DFT results

optB88-vdW gives a La-on-Ta substitution (site 1 of 2) in 6R-Se2Ta (1 of 8 replaced) (remark: doubtful: it includes the strain energy of another functional's geometry) a substitution energy of -0.32 eV. GGA-PBEsol gives Zr substituting for Co in Fe2CoGe [F-43m] (1 in 8) a substitution energy of 0.95 eV. GGA-PBEsol predicts that a Nb-on-Mo substitution in beta-Ge2Mo (1 of 9 replaced) has a substitution energy of -0.37 eV. DFT-LDA gives a Sn-on-Ge substitution (site 7 of 7) in rhombohedral ordered Ge3.5Si2.5C [R3m] (1 of 21 replaced) (remark: doubtful: it includes the strain energy of another functional's geometry) a substitution energy of 0.97 eV. HSE predicts that a Nb-on-Hf substitution in rhombohedral Sc-Hf-Pd compound Sc3HfPd4 [R-3m] (1 of 4 replaced) has a substitution energy of 1.65 eV. GGA-PBEsol gives an Au-on-Ru substitution in cubic Nb-Ru-In compound Nb6RuIn [Pm-3] (1 of 4 replaced) a substitution energy of 0.31 eV. GGA-PBEsol predicts that a P-on-S substitution (next to 1 Cd and 3 Mg) in monoclinic Cd3Mg2S3Se2 [Cm] (1 of 9 replaced) has a substitution energy of 3.08 eV. GGA-PBEsol predicts that a Co-on-Sn substitution in fluorite-type PtSn2 (1 of 16 replaced) (remark: doubtful) has a substitution energy of 1.62 eV. HSE gives an Ir-on-Ti substitution in karrooite (MgO5Ti2) (1 of 12 replaced) a substitution energy of 8.64 eV. GGA-PBEsol gives Pb substituting for Mo (next to 2 V and 6 W) in VW5Mo6 [Immm] (1 in 12) (remark: doubtful: it relaxed to a cell whose proportions differ from the given one's by over 8%) a substitution energy of 3.03 eV. r2SCAN+D3(BJ)-ATM predicts that a Sr-on-Zr substitution (8-fold site) in tetragonal GeO8Zr3 [I-42m] (1 of 6 replaced) has a substitution energy of 7.49 eV. r²SCAN predicts that a Re-on-Al substitution in cubic V-Al compound V3Al [Pm-3n] (1 of 8 replaced) has a substitution energy of -0.82 eV. DFT-LDA predicts that a Zn-on-Ga substitution (site 2 of 3) in monoclinic As5Ga3In3P [Cm] (1 of 9 replaced) (remark: doubtful: it includes the strain energy of another functional's geometry) has a substitution energy of 0.59 eV. DFT-LDA predicts that Na substituting for Nb in NbIr [P4/mmm] (1 in 16) (remark: doubtful: it includes the strain energy of another functional's geometry) has a substitution energy of 2.90 eV. GGA-PBEsol gives a Zr-on-Hf substitution in hexagonal AsHfPTi [P-6m2] (1 of 8 replaced) a substitution energy of -0.28 eV. PET-OMat-S (machine-learned potential) predicts that an As-on-P substitution (site 7 of 7) in rhombohedral In4Ga3P7 (indium gallium phosphide) [R3m] (1 of 21 replaced) has a substitution energy of 0.14 eV. r2SCAN+SOC gives a Si-on-Al substitution (7-fold site) in orthorhombic Sr-Cu-Al compound SrCu2Al3 [Cmcm] (1 of 12 replaced) (remark: doubtful: it includes the strain energy of another functional's geometry) a substitution energy of 0.19 eV. r²SCAN predicts that a Cd-on-Mg substitution (next to 6 Mg, 4 Sr and 2 Zn) in orthorhombic Sr-Mg-Zn compound SrMg4Zn [Pmma] (1 of 16 replaced) has a substitution energy of -0.32 eV. GGA-PBEsol gives Au substituting for Ni in O1-NiO2 [P-3m1] (1 in 9) (remark: doubtful: it includes the strain energy of another functional's geometry) a substitution energy of 3.49 eV. r²SCAN gives a Pb-on-Al substitution (site 1 of 2) in D022 Al3V [I4/mmm] (1 of 27 replaced) a substitution energy of 2.58 eV. HSE gives a Cr-on-Mn substitution in orthorhombic Al6Mn (1 of 4 replaced) (remark: doubtful: it includes the strain energy of another functional's geometry) a substitution energy of -0.13 eV. GGA-PBEsol predicts that a Cr-on-Cu substitution in cuprite (Cu2O) (1 of 16 replaced) has a substitution energy of 0.26 eV. r²SCAN predicts that a Zn-on-As substitution in triclinic Ag2AlAsS4 [P1] (1 of 4 replaced) has a substitution energy of -1.62 eV. r2SCAN+rVV10 gives a Pd-on-Ca substitution in fluorite CaF2 (1 of 8 replaced) a substitution energy of 9.20 eV.